First-principles data

* SiGe₃O₈ (P4̄, no. 81), under biaxial strain of +2.4% in the (001) plane: r2SCAN (remark: without LO-TO splitting) maximum zone-center phonon frequency (no LO-TO splitting) 1043 cm^-1
* TiMoSi (P4/nmm): PBEsol (remark: without LO-TO splitting) maximum zone-center phonon frequency (no LO-TO splitting) 397 cm^-1
* MgHfPd₂ (Fm3̄m, no. 225), under biaxial strain of +1% in the (111) plane: PET-OMat-S (machine-learned potential) (remark: without LO-TO splitting) maximum zone-center phonon frequency (no LO-TO splitting) 261 cm^-1
* BeAg₂TiS₄ (I4̄2m, no. 121), under uniaxial strain of -2% in the [100] direction: PBEsol (remark: without LO-TO splitting) maximum zone-center phonon frequency (no LO-TO splitting) 484 cm^-1
* Ag₂Cu₃Al₂ (C2/m, no. 12), under uniaxial strain of -2% in the [001] direction: r2SCAN (remark: without LO-TO splitting) maximum zone-center phonon frequency (no LO-TO splitting) 277 cm^-1
* Zr2AlC (R3m), on the lattice of Ti2AlC: HSE06 (remark: without LO-TO splitting) maximum zone-center phonon frequency (no LO-TO splitting) 717 cm^-1
* MgCd₂Cl₆ (C2/m, no. 12): PET-OMat-S+D3(BJ) (machine-learned potential) (remark: without LO-TO splitting) maximum zone-center phonon frequency (no LO-TO splitting) 296 cm^-1
* Ba₂CoAgC (P4/mmm, no. 123), external pressure of 3 GPa: PBEsol (remark: without LO-TO splitting) maximum zone-center phonon frequency (no LO-TO splitting) 731 cm^-1